Relaxed structures from a DFT study of Be on B's site next to Be on B's site in BN (P63/mmc); at the measured lattice

They can include metastable forms, forms that only their symmetry keeps from distorting, and reference structures, such as a clean host or a free molecule. Many lattices were held, and may come from another functional. Learned potentials proposed many of the starting structures, and made any amorphous part.

A supercell with the defect (82 B, 2 Be and 84 N atoms, net moment 2 μB), relaxed in HSE06:
168
Lattice="-8.764 6.5056 -6.661 -8.764 6.5056 6.661 8.764 6.5056 -6.661" pbc="T T T"
N 0.092 11.512 -11.709
Be -1.254 12.298 -11.732
N -1.265 13.847 -11.741
N -2.626 11.641 -11.273
N -2.505 10.112 -8.589
B -3.77 9.384 -8.438
B -1.24 9.385 -8.434
N -5.008 10.114 -8.365
N 0 10.113 -8.378
B -5.01 11.561 -8.356
B -2.505 11.575 -8.449
B 0.002 11.563 -8.385
N -3.756 12.283 -8.368
N -1.253 12.283 -8.396
B -1.252 13.733 -8.371
N -2.504 14.452 -8.352
B -6.264 9.39 -8.343
B 1.256 9.39 -8.346
B 3.757 9.391 -8.327
N 2.504 10.114 -8.337
N -6.26 12.282 -8.33
B -6.26 13.729 -8.325
B -3.756 13.733 -8.347
N -5.008 14.452 -8.327
B -5.009 15.898 -8.331
N -6.261 16.619 -8.327
B -7.475 5.781 -5.061
N -7.508 7.239 -5.062
B -8.773 7.989 -5.058
N -6.216 5.066 -5.033
N -3.735 5.074 -5.016
N -1.25 5.08 -5.019
N 1.234 5.087 -5.027
N 3.711 5.094 -4.952
B -4.981 5.797 -5.026
B -2.494 5.802 -5.016
B -0.007 5.809 -5.023
B 2.476 5.817 -5.009
N -4.999 7.242 -5.029
N -2.5 7.248 -5.018
N -0.006 7.255 -5.022
N 2.488 7.266 -5.009
B -6.261 7.958 -5.038
B -3.752 7.966 -5.021
B -1.253 7.974 -5.02
B 1.242 7.983 -5.019
B 3.736 8 -4.992
B 6.261 8.012 -5.006
N -8.752 9.44 -5.027
N -6.251 9.408 -5.024
N -3.748 9.411 -5.022
N -1.251 9.419 -5.024
N 1.246 9.428 -5.022
N 3.744 9.443 -5.015
B -7.499 10.138 -5.019
B -5.001 10.127 -5.018
B -2.501 10.136 -5.016
B -0.002 10.145 -5.022
B -10.013 10.152 -5.019
B 2.496 10.155 -5.023
N -10.009 11.598 -5.005
N -7.493 11.58 -5.007
N -4.993 11.573 -5.011
N -2.496 11.58 -5.019
N 0.001 11.589 -5.024
B -8.746 12.291 -4.992
B -6.239 12.292 -5.004
B -3.744 12.299 -5.013
B -1.247 12.308 -5.02
N -8.736 13.734 -4.957
N -6.229 13.734 -4.997
N -3.737 13.743 -5.011
N -1.245 13.751 -5.02
B -7.469 14.451 -4.969
B -4.981 14.466 -5.005
B -2.491 14.472 -5.015
N -7.443 15.883 -4.977
N -4.971 15.908 -5.01
B -6.213 16.632 -5.012
N 4.98 7.288 -4.945
B -9.984 14.439 -4.875
B -8.671 16.622 -4.925
B 4.931 5.852 -4.848
N -9.911 15.879 -4.656
Be -11.285 16.624 -4.122
B -2.504 2.885 -1.663
B -0.001 2.884 -1.668
N -3.756 3.608 -1.668
N -1.253 3.608 -1.667
N 1.252 3.608 -1.672
B -6.26 5.054 -1.682
B -3.757 5.054 -1.665
B -1.253 5.053 -1.662
B 1.251 5.053 -1.667
N -7.513 5.777 -1.697
N -5.009 5.777 -1.671
N -2.505 5.777 -1.658
N 0 5.777 -1.66
B -7.512 7.224 -1.69
B -5.009 7.223 -1.662
B -0.001 7.222 -1.654
N -8.764 7.946 -1.691
N -6.26 7.945 -1.672
N 1.252 7.945 -1.655
B -11.268 9.393 -1.685
B -8.764 9.392 -1.683
B -6.259 9.391 -1.661
B 1.251 9.391 -1.656
N -12.521 10.115 -1.677
N -10.016 10.115 -1.682
N -7.512 10.114 -1.67
B -15.026 11.559 -1.669
B -12.522 11.56 -1.679
B -10.016 11.559 -1.679
B -7.51 11.558 -1.664
N -13.773 12.282 -1.677
N -11.268 12.283 -1.683
N -8.764 12.282 -1.672
N -6.259 12.282 -1.656
B -13.777 13.726 -1.686
B -11.27 13.725 -1.704
B -8.76 13.725 -1.681
B -6.257 13.727 -1.661
N -15.025 14.451 -1.683
N -12.521 14.45 -1.71
N -10.016 14.451 -1.713
N -7.512 14.451 -1.676
N -5.008 14.451 -1.659
N -2.505 14.451 -1.657
B -2.505 7.222 -1.647
N -3.756 7.945 -1.646
N -1.252 7.945 -1.641
B -3.756 9.391 -1.636
B -1.253 9.391 -1.642
N -5.008 10.113 -1.643
N -2.504 10.113 -1.633
N -0.001 10.113 -1.648
B -5.007 11.558 -1.642
B -2.504 11.559 -1.632
B 0 11.559 -1.643
N -3.756 12.282 -1.636
N -1.253 12.282 -1.628
B -3.755 13.728 -1.648
B -1.253 13.729 -1.643
N -2.517 2.952 1.649
B -3.764 3.661 1.649
N -6.265 5.092 1.632
N -3.758 5.102 1.648
B -7.514 5.81 1.634
B -5.013 5.814 1.64
N -7.515 7.253 1.634
B -8.762 7.973 1.636
B -6.266 7.979 1.65
N -11.253 9.411 1.645
N -8.766 9.418 1.633
B -12.496 10.135 1.647
B -10.01 10.14 1.64
B -7.522 10.146 1.635
B -2.5 5.816 1.668
N -5.015 7.253 1.655
N -2.494 7.26 1.726
N -6.279 9.423 1.654
B -3.771 7.987 1.759
B -5.026 10.138 1.76
N -3.82 9.397 1.943
N -7.513 5.776 4.995
B -7.515 7.222 4.992
N -8.765 7.945 4.993
